Computed values

According to r2SCAN+rVV10, Al5AgTe8 in No. 111 has a modulus of elasticity in shear of 17.8 GPa, a Young's modulus E of 45.7 GPa, a Poisson ratio of 0.28, a mass density of 4.82 g/cm3, a bulk modulus B of 34.4 GPa and a universal anisotropy of 0.90.

At the DFT (r2SCAN) level, AgCeAsO in No. 129 shows a plasma frequency of 0.61 eV, a √⟨v_F²⟩ of 1.33 ×10⁵ m/s, a figure of merit ρ0λ of 265 ×10⁻¹⁶ Ω m², an ωp,min of 0.47 eV, a max. plasma freq. of 0.67 eV and a product of resistivity and electron mean free path along the most favourable axis of 236 ×10⁻¹⁶ Ω m².

According to r2SCAN+U, Mo3MnK4O12 in No. 2 has an elastic stiffness C11 of 38.7 GPa, an elastic stiffness C12 of 16.5 GPa, an elastic stiffness C13 of 17.9 GPa, an elastic stiffness C22 of 52.2 GPa, an elastic stiffness C23 of 26.7 GPa and an elastic stiffness C33 of 52.5 GPa.

According to r2SCAN+U, NpFeAg2O6 in No. 12 has a size of the spin moment per iron atom with spin-orbit interaction included of 3.96 μ_B.

At the DFT (r2SCAN) level, Ba2Mg3Ge4 in C2/m shows an elastic stiffness C46 of 3.1 GPa.

According to DFT (r2SCAN), PaCa3Na2S6 in No. 12 has a me* along b of 0.84 m_0, a conduction-band effective mass at 18° from the a axis of 2.1 m_0 and a me* at 18° from the ab-plane normal of 3.4 m_0.

At the r2SCAN+rVV10 level, Sn4As3Se in Cmmm shows an As 4p-band center vs. EF (occupied states) of -3.34 eV, a Se 4p PDOS per atom integrated over occupied states of 4.4 and a Se 4p-band center vs. EF (occupied states) of -3.70 eV.

According to r2SCAN+U, EuOHI in No. 12 has a site-averaged Eu spin moment (incl. induced contributions) of 6.98 μ_B.